Computed values

Formula, Symmetry, Functional, Result
La3PdAg, C2/m, r2SCAN meta-GGA, "electrons per atom (filled shells, La 5d) 2.2; band centre from the Fermi level (filled shells, La 5d) -1.39 eV; electrons per atom (filled shells, La 4f) 0.1; band centre from the Fermi level (filled shells, La 4f) -1.59 eV; electrons per atom (filled shells, Pd 4d) 9.2; band centre from the Fermi level (filled shells, Pd 4d) -3.50 eV"
SrBaS2, "P4/mmm, No. 123", r²SCAN+rVV10, elastic constant (C11) 87.5 GPa; elastic constant (C12) 44.2 GPa; elastic constant (C13) 17.7 GPa; elastic constant (C33) 115 GPa; elastic constant (C44) 22.2 GPa; elastic constant (C66) 48.1 GPa
Sn6Rh4Ca, "I-42m, No. 121", r2SCAN meta-GGA, mean Bader basin volume (Ca) 14.2 Å³; mean Bader basin volume (Rh) 20.5 Å³; mean Bader basin volume (Sn) 22.8 Å³
C21H14ClFO2, "P-1, No. 2", r²SCAN+rVV10, volume 10.2 Å³/atom
MgPd2Al2, P-3m1, r2SCAN meta-GGA, mean Bader basin volume (Mg) 5.7 Å³; mean Bader basin volume (Pd) 28.9 Å³; mean Bader basin volume (Al) 9.9 Å³
MgCu2Si2, I4/mmm, r2SCAN meta-GGA, "electrons per atom (filled shells, Cu 3d) 9.7; band centre from the Fermi level (filled shells, Cu 3d) -3.85 eV; electrons per atom (filled shells, Si 3p) 3.6; band centre from the Fermi level (filled shells, Si 3p) -3.72 eV"
Y3Au2Ge4, C2/m, r2SCAN meta-GGA, elastic constant (C46) -10.5 GPa
Na2HgPtI6, P1, r²SCAN+rVV10, calculated band gap 1.50 eV